First-principles data

[r²SCAN] SrZn2InGe in I4mm: bulk modulus = 56 GPa
[r²SCAN] Zr4SiC3 in P6_3/mmc: shear modulus = 134 GPa, Young's modulus = 324 GPa, Poisson ratio = 0.21, density = 6.06 g/cm³, hydrostatic bulk modulus = 186 GPa, universal anisotropy index = 0.04
[r²SCAN] CaScMg2Pd4 in R-3m: electrons per atom (filled shells, Sc 3d) = 1.8, band centre from the Fermi level (filled shells, Sc 3d) = -2.66 eV, electrons per atom (filled shells, Pd 4d) = 9.5, band centre from the Fermi level (filled shells, Pd 4d) = -3.21 eV
[r²SCAN] Ga6CuCa2 in P-3m1: states at the Fermi level = 0.40 per eV per atom